Task: estimate the rev-vdW-DF2 result for orthorhombic Ge2Si5C (Pmm2, no. 25).
Answer: D(E) averaged from about 0.2 eV below to about 0.2 eV above EF 0.034 states/eV per atom

Task: estimate the MS2 result for rhombohedral Sb (R-3m, no. 166) (uniaxial ε_[11-20] = +1%, ε⊥ = 0) (remark: doubtful).
Answer: D(E) averaged from about 0.2 eV below to about 0.2 eV above EF 0.103 states/eV per atom

Task: estimate the PBEsol result for rhombohedral AlHgO2 (R-3m, no. 166) (in the unit cell of AgAlO2).
Answer: D(E) averaged from about 0.2 eV below to about 0.2 eV above EF 0.266 states/eV per atom and average electron speed at the Fermi level 4.511 10⁵ m/s

Q: What does LDA give for hexagonal Co6MoTi (P-6m2, no. 187)?
A: The D(E) averaged from about 0.2 eV below to about 0.2 eV above EF is 1.032 states/eV per atom.

Task: estimate the PBEsol result for tetragonal AlCdZn (P4mm, no. 99) (uniaxial ε_[110] = -3%, ε⊥ = 0).
Answer: D(E) averaged from about 0.2 eV below to about 0.2 eV above EF 0.268 states/eV per atom, average electron speed at the Fermi level 10.43 10⁵ m/s, E(ε) − E(0) 6.787 meV atom⁻¹ and uniaxial stress (tension positive) -4.022 GPa

Task: estimate the rev-vdW-DF2 result for Ge2SiC3 (P3m1).
Answer: D(E) averaged from about 0.2 eV below to about 0.2 eV above EF 0.198 states/eV per atom

Task: estimate the PBEsol result for tetragonal Pt2Co3Fe5 (P4/mmm, no. 123) ((001) in-plane biaxial strain of -2%).
Answer: D(E) averaged from about 0.2 eV below to about 0.2 eV above EF 0.793 states/eV per atom, spin polarization near the Fermi level -54.23 %, highest spin magnetic moment among all atomic sites 2.828 μB and average in-plane stress (σxx + σyy)/2 (tensile > 0) -4.034 GPa

Q: What does LDA give for HfCrFe2 (P4/mmm) (-1.2% uniaxial strain along [001])?
A: The D(E) averaged from about 0.2 eV below to about 0.2 eV above EF is 1.107 states/eV per atom and the average electron speed at the Fermi level is 2.087 10⁵ m/s.

Task: estimate the LDA result for orthorhombic NiPdFe (Imm2, no. 44) (-3% [010] uniaxial strain).
Answer: D(E) averaged from about 0.2 eV below to about 0.2 eV above EF 0.733 states/eV per atom, average electron speed at the Fermi level 3.610 10⁵ m/s, spin polarization near the Fermi level -56.11 % and highest spin magnetic moment among all atomic sites 2.834 μB

Task: estimate the AM05 result for Cu3Au-type Pt3V.
Answer: D(E) averaged from about 0.2 eV below to about 0.2 eV above EF 1.066 states/eV per atom, average electron speed at the Fermi level 2.692 10⁵ m/s, spin polarization near the Fermi level 74.09 % and highest spin magnetic moment among all atomic sites 1.314 μB
Measurements on Pt3V (phase not stated) find an ordered moment of 1 μB (for V, 1.7 K, atomically ordered).

Task: estimate the r2SCAN result for monoclinic Pt3PdSiGe3 (Pm, no. 6) ((001) in-plane biaxial strain of -0.5%).
Answer: D(E) averaged from about 0.2 eV below to about 0.2 eV above EF 0.272 states/eV per atom, E(ε) − E(0) 0.671 meV atom⁻¹ and average in-plane stress (σxx + σyy)/2 (tensile > 0) -1.151 GPa

Q: What does r2SCAN give for orthorhombic PdTh (Pnma, no. 62) ((001) in-plane biaxial strain of +1.5%)?
A: The D(E) averaged from about 0.2 eV below to about 0.2 eV above EF is 0.803 states/eV per atom, the E(ε) − E(0) is 2.143 meV atom⁻¹ and the average in-plane stress (σxx + σyy)/2 (tensile > 0) is 0.878 GPa.